First-principles data

1. an isolated pair of neutral F and Ir atoms, lowest electronic state found: scalar-relativistic r2SCAN energy of the highest occupied orbital at an internuclear distance of 0.2 Å -6.14 eV, energy of the highest occupied orbital at an internuclear distance of 0.25 Å -6.13 eV, energy of the highest occupied orbital at an internuclear distance of 0.3 Å -5.30 eV, energy of the highest occupied orbital at an internuclear distance of 0.35 Å -5.03 eV, energy of the highest occupied orbital at an internuclear distance of 0.4 Å -4.92 eV, energy of the highest occupied orbital at an internuclear distance of 0.45 Å -4.72 eV
2. an isolated pair of neutral Ge atoms, lowest electronic state found: scalar-relativistic r2SCAN energy of the highest occupied orbital at an internuclear distance of 2 Å -5.32 eV
3. neutral Cd atom interacting with a second neutral Cd atom in vacuum, putative electronic ground state: scalar-relativistic r2SCAN energy of the highest occupied orbital at an internuclear distance of 0.35 Å -5.00 eV, energy of the highest occupied orbital at an internuclear distance of 0.4 Å -3.98 eV, energy of the highest occupied orbital at an internuclear distance of 0.45 Å -3.76 eV, energy of the highest occupied orbital at an internuclear distance of 0.5 Å -5.20 eV, energy of the highest occupied orbital at an internuclear distance of 0.6 Å -4.34 eV, energy of the highest occupied orbital at an internuclear distance of 0.7 Å -3.40 eV
4. isolated neutral Na–Mn atom pair, putative electronic ground state: scalar-relativistic r2SCAN energy of the highest occupied orbital at an internuclear distance of 1 Å -2.40 eV, energy of the highest occupied orbital at an internuclear distance of 1.1 Å -2.21 eV, energy of the highest occupied orbital at an internuclear distance of 1.2 Å -2.98 eV, energy of the highest occupied orbital at an internuclear distance of 1.3 Å -2.87 eV, energy of the highest occupied orbital at an internuclear distance of 1.4 Å -2.83 eV, energy of the highest occupied orbital at an internuclear distance of 1.5 Å -2.84 eV
5. an isolated pair of neutral Ni and Zr atoms, lowest electronic state found: scalar-relativistic r2SCAN energy of the highest occupied orbital at an internuclear distance of 0.6 Å -3.18 eV, energy of the highest occupied orbital at an internuclear distance of 0.7 Å -3.76 eV, energy of the highest occupied orbital at an internuclear distance of 0.8 Å -3.75 eV, energy of the highest occupied orbital at an internuclear distance of 0.9 Å -3.87 eV, energy of the highest occupied orbital at an internuclear distance of 1 Å -3.98 eV, energy of the highest occupied orbital at an internuclear distance of 1.1 Å -4.02 eV
6. an isolated pair of neutral Al and Ta atoms, lowest electronic state found: scalar-relativistic r2SCAN energy of the highest occupied orbital at an internuclear distance of 2 Å -4.07 eV, energy of the highest occupied orbital at an internuclear distance of 2.2 Å -3.49 eV, energy of the highest occupied orbital at an internuclear distance of 2.4 Å -3.45 eV
7. isolated neutral P–S atom pair, putative electronic ground state: scalar-relativistic r2SCAN energy of the highest occupied orbital at an internuclear distance of 0.9 Å -2.38 eV, energy of the highest occupied orbital at an internuclear distance of 1 Å -2.47 eV, energy of the highest occupied orbital at an internuclear distance of 1.1 Å -2.57 eV, energy of the highest occupied orbital at an internuclear distance of 1.2 Å -2.77 eV, energy of the highest occupied orbital at an internuclear distance of 1.3 Å -3.03 eV, energy of the highest occupied orbital at an internuclear distance of 1.4 Å -3.33 eV
8. an isolated pair of neutral Mo and Te atoms, lowest electronic state found: scalar-relativistic r2SCAN energy of the highest occupied orbital at an internuclear distance of 1.4 Å -4.06 eV, energy of the highest occupied orbital at an internuclear distance of 1.5 Å -4.24 eV, energy of the highest occupied orbital at an internuclear distance of 1.6 Å -4.55 eV, energy of the highest occupied orbital at an internuclear distance of 1.8 Å -3.73 eV, energy of the highest occupied orbital at an internuclear distance of 2 Å -3.92 eV, energy of the highest occupied orbital at an internuclear distance of 2.2 Å -4.18 eV
9. isolated neutral B–Bi atom pair, putative electronic ground state: scalar-relativistic r2SCAN energy of the highest occupied orbital at an internuclear distance of 1.8 Å -5.74 eV, energy of the highest occupied orbital at an internuclear distance of 2 Å -5.38 eV
10. isolated neutral Cr–Te atom pair, putative electronic ground state: scalar-relativistic r2SCAN energy of the highest occupied orbital at an internuclear distance of 2.2 Å -4.47 eV
11. isolated neutral P–Kr atom pair, putative electronic ground state: scalar-relativistic r2SCAN energy of the highest occupied orbital at an internuclear distance of 1.8 Å -3.86 eV, energy of the highest occupied orbital at an internuclear distance of 2 Å -4.02 eV, energy of the highest occupied orbital at an internuclear distance of 2.2 Å -4.17 eV, energy of the highest occupied orbital at an internuclear distance of 2.4 Å -4.39 eV, energy of the highest occupied orbital at an internuclear distance of 2.6 Å -5.10 eV, energy of the highest occupied orbital at an internuclear distance of 2.8 Å -5.63 eV
12. isolated neutral Ca–Hf atom pair, putative electronic ground state: scalar-relativistic r2SCAN energy of the highest occupied orbital at an internuclear distance of 0.3 Å -4.67 eV, energy of the highest occupied orbital at an internuclear distance of 0.35 Å -4.46 eV, energy of the highest occupied orbital at an internuclear distance of 0.4 Å -5.36 eV, energy of the highest occupied orbital at an internuclear distance of 0.45 Å -5.16 eV, energy of the highest occupied orbital at an internuclear distance of 0.5 Å -5.13 eV, energy of the highest occupied orbital at an internuclear distance of 0.6 Å -4.86 eV
13. isolated neutral S–Os atom pair, putative electronic ground state: scalar-relativistic r2SCAN energy of the highest occupied orbital at an internuclear distance of 1.3 Å -5.00 eV, energy of the highest occupied orbital at an internuclear distance of 1.4 Å -4.65 eV, energy of the highest occupied orbital at an internuclear distance of 1.5 Å -4.48 eV, energy of the highest occupied orbital at an internuclear distance of 1.6 Å -4.41 eV, energy of the highest occupied orbital at an internuclear distance of 1.8 Å -5.05 eV, energy of the highest occupied orbital at an internuclear distance of 2 Å -5.38 eV
14. isolated neutral He–Sc atom pair, putative electronic ground state: scalar-relativistic r2SCAN energy of the highest occupied orbital at an internuclear distance of 3.25 Å -3.63 eV, energy of the highest occupied orbital at an internuclear distance of 3.5 Å -3.65 eV
15. isolated neutral Li–Rh atom pair, putative electronic ground state: scalar-relativistic r2SCAN energy of the highest occupied orbital at an internuclear distance of 1.4 Å -3.37 eV, energy of the highest occupied orbital at an internuclear distance of 1.5 Å -4.26 eV, energy of the highest occupied orbital at an internuclear distance of 1.6 Å -4.01 eV, energy of the highest occupied orbital at an internuclear distance of 1.8 Å -3.78 eV, energy of the highest occupied orbital at an internuclear distance of 2 Å -3.97 eV
16. an isolated pair of neutral O and Mo atoms, lowest electronic state found: scalar-relativistic r2SCAN energy of the highest occupied orbital at an internuclear distance of 0.45 Å -4.59 eV, energy of the highest occupied orbital at an internuclear distance of 0.5 Å -4.35 eV, energy of the highest occupied orbital at an internuclear distance of 0.6 Å -3.82 eV, energy of the highest occupied orbital at an internuclear distance of 0.7 Å -2.27 eV, energy of the highest occupied orbital at an internuclear distance of 0.8 Å -3.07 eV, energy of the highest occupied orbital at an internuclear distance of 0.9 Å -3.26 eV
17. an isolated pair of neutral Ru and La atoms, lowest electronic state found: scalar-relativistic r2SCAN energy of the highest occupied orbital at an internuclear distance of 1.4 Å -2.61 eV, energy of the highest occupied orbital at an internuclear distance of 1.5 Å -2.64 eV, energy of the highest occupied orbital at an internuclear distance of 1.6 Å -2.73 eV, energy of the highest occupied orbital at an internuclear distance of 1.8 Å -2.96 eV, energy of the highest occupied orbital at an internuclear distance of 2 Å -3.20 eV
18. isolated neutral N–Nb atom pair, putative electronic ground state: scalar-relativistic r2SCAN energy of the highest occupied orbital at an internuclear distance of 1 Å -2.08 eV, energy of the highest occupied orbital at an internuclear distance of 1.1 Å -3.43 eV, energy of the highest occupied orbital at an internuclear distance of 1.2 Å -3.71 eV, energy of the highest occupied orbital at an internuclear distance of 1.3 Å -3.99 eV, energy of the highest occupied orbital at an internuclear distance of 1.4 Å -4.26 eV, energy of the highest occupied orbital at an internuclear distance of 1.5 Å -4.51 eV
19. isolated neutral C–Sc atom pair, putative electronic ground state: scalar-relativistic r2SCAN energy of the highest occupied orbital at an internuclear distance of 1.4 Å -3.65 eV, energy of the highest occupied orbital at an internuclear distance of 1.5 Å -3.83 eV
20. an isolated pair of neutral B and O atoms, lowest electronic state found: scalar-relativistic r2SCAN energy of the highest occupied orbital at an internuclear distance of 0.05 Å -4.20 eV, energy of the highest occupied orbital at an internuclear distance of 0.07 Å -4.87 eV, energy of the highest occupied orbital at an internuclear distance of 0.1 Å -5.15 eV, energy of the highest occupied orbital at an internuclear distance of 0.125 Å -4.84 eV, energy of the highest occupied orbital at an internuclear distance of 0.15 Å -4.20 eV, energy of the highest occupied orbital at an internuclear distance of 0.2 Å -3.47 eV
21. isolated neutral Al–Au atom pair, putative electronic ground state: scalar-relativistic r2SCAN energy of the highest occupied orbital at an internuclear distance of 2 Å -5.10 eV
22. isolated neutral Cl–Hg atom pair, putative electronic ground state: scalar-relativistic r2SCAN energy of the highest occupied orbital at an internuclear distance of 0.7 Å -3.25 eV, energy of the highest occupied orbital at an internuclear distance of 0.8 Å -3.44 eV, energy of the highest occupied orbital at an internuclear distance of 0.9 Å -3.53 eV, energy of the highest occupied orbital at an internuclear distance of 1 Å -3.67 eV, energy of the highest occupied orbital at an internuclear distance of 1.1 Å -3.79 eV, energy of the highest occupied orbital at an internuclear distance of 1.2 Å -3.91 eV
23. isolated neutral Al–W atom pair, putative electronic ground state: scalar-relativistic r2SCAN energy of the highest occupied orbital at an internuclear distance of 1.2 Å -4.18 eV, energy of the highest occupied orbital at an internuclear distance of 1.3 Å -4.32 eV, energy of the highest occupied orbital at an internuclear distance of 1.4 Å -4.48 eV, energy of the highest occupied orbital at an internuclear distance of 1.5 Å -4.19 eV, energy of the highest occupied orbital at an internuclear distance of 1.6 Å -3.92 eV, energy of the highest occupied orbital at an internuclear distance of 1.8 Å -4.61 eV
24. isolated neutral N–Pt atom pair, putative electronic ground state: scalar-relativistic r2SCAN energy of the highest occupied orbital at an internuclear distance of 0.2 Å -5.26 eV, energy of the highest occupied orbital at an internuclear distance of 0.25 Å -5.23 eV, energy of the highest occupied orbital at an internuclear distance of 0.3 Å -4.84 eV, energy of the highest occupied orbital at an internuclear distance of 0.35 Å -4.51 eV, energy of the highest occupied orbital at an internuclear distance of 0.4 Å -4.40 eV, energy of the highest occupied orbital at an internuclear distance of 0.45 Å -4.56 eV